Computed values

When the model's 2 N atoms bonded to two Ga, one Al and one Si in the Al0.25Ga0.75N in a stack of Si3N4 on the polar planes of Al0.25Ga0.75N is calculated with PBEsol on HSE06 geometries (remark: atoms' shifts narrowly missed their lab check; one small model of the interface), the mean initial-state N 1s binding-energy shift (relative to the mean line inside the Al0.25Ga0.75N) is 0.30 eV, the lowest initial-state N 1s binding-energy shift (relative to the mean line inside the Al0.25Ga0.75N) is 0.29 eV and the highest initial-state N 1s binding-energy shift (relative to the mean line inside the Al0.25Ga0.75N) is 0.32 eV.
When nitrogen substituting for oxygen at the 180-degree domain wall on (100) in tetragonal BaTiO3 (with a and b clamped to SrTiO3, charge -1, defect at (0.5, 0.5, 0) of the non-polar parent's cell, one defect per 65 Å² of wall, wall moving held flat) is calculated with r²SCAN+rVV10 (remark: not checked against measurements), the barrier for the same area of wall without the defect is 0.296 eV.